| formula | system | theory | remark | result |
|---|---|---|---|---|
| a-In–Ga–Zn–O with cation ratio In:Ga:Zn = 10:1:1 | O atom (bonded to 3 In and 1 Ga; 2.75 Å from the defect) at an O vacancy holding one H (charge +1; as H on metal; the missing O was bonded to 2 In, 1 Ga and 1 Zn; nearest metals In at 2.1 Å, Zn at 2.2 Å, In at 2.2 Å, Ga at 2.4 Å and In at 3.6 Å) | LAK on r2SCAN geometries | such values missed their lab check; a learned potential made the glass | ¹⁷O quadrupole coupling C_Q (eQV_zz/h) 2.65 MHz |
| a-In–Ga–Zn–O with cation ratio In:Ga:Zn = 4:2:3 | O atom (bonded to 2 In and 1 Zn; 2.53 Å from the defect) at an O vacancy (charge 0; the missing O was bonded to 1 In and 2 Ga; nearest metals Ga at 1.5 Å, In at 1.7 Å, Ga at 2.9 Å, In at 3.0 Å and Zn at 3.2 Å) | r2SCAN | such values missed their lab check; a learned potential made the glass | ¹⁷O quadrupole coupling C_Q (eQV_zz/h) 5.76 MHz; electric field gradient asymmetry parameter 0.12 |
| InGaZnO4 (amorphous, low density, 5.24 g/cm³) | O atom (bonded to 2 Ga and 1 Zn; 3.43 Å from the defect) at interstitial H (charge -1; as a hydroxyl; nearest metals Ga at 2.4 Å, Zn at 2.5 Å, Ga at 2.6 Å, Zn at 2.6 Å and Zn at 3.0 Å) | HSE06 on r2SCAN geometries | such values missed their lab check; a learned potential made the glass; metals trap two of the electrons, and in HSE06 such forms are almost never as stable as charge +1; includes a lasting rearrangement of the glass | ¹⁷O quadrupole coupling C_Q (eQV_zz/h) -4.15 MHz |
| amorphous In-Ga-Zn oxide (In:Ga:Zn = 3:1:2) | O atom (bonded to 1 In, 1 Ga and 1 Zn; 3.29 Å from the defect) at an O vacancy holding two H (charge +2; as one H on metal and a hydroxyl; the missing O was bonded to 4 In; nearest metals In at 2.0 Å, In at 2.2 Å, In at 2.3 Å, In at 2.5 Å and Ga at 3.5 Å) | LAK on r2SCAN geometries | such values missed their lab check; a learned potential made the glass; includes a lasting rearrangement of the glass | ¹⁷O quadrupole coupling C_Q (eQV_zz/h) 4.60 MHz |